First-principles data

Task: estimate the r²SCAN on HSE06 geometries result for C on Si's site next to Cl on C's site in 4H-SiC (P63mc) (4H polytype, charge +2, spin 1/2, on the hexagonal site of Si and the quasi-cubic site of C, about Cs symmetry, nucleus: Cl with 3 Si at 2.22 to 2.27 Å and 1 C at 2.53 Å, part of the defect, 2.53 Å from the atom with the most spin) (remark: the isotropic part lacks core polarization; in a test radical the isotropic part was over 25% off the all-electron value).
Answer: isotropic ³⁵Cl hyperfine coupling a 59.8 MHz and axial ³⁵Cl hyperfine coupling b (A∥ = a + 2b) 1.52 MHz

Task: estimate the PBEsol on HSE06 geometries result for a pair made of a chlorine substitutional on oxygen and a strontium substitutional on zirconium in baddeleyite (ZrO$_{2}$) (charge -2, spin 1/2, on the O site with 3 Zr at a mean 2.09 Å, about C1 symmetry, nucleus: Cl with 2 Zr at 2.45 to 2.49 Å, 2 O at 2.60 to 2.68 Å and 1 Sr at 2.74 Å, part of the defect, 2.49 Å from the atom with the most spin) (remark: the isotropic part lacks core polarization; in a test radical the isotropic part was over 25% off the all-electron value).
Answer: isotropic ³⁵Cl hyperfine coupling a -1.56 MHz and axial ³⁵Cl hyperfine coupling b (A∥ = a + 2b) 0.45 MHz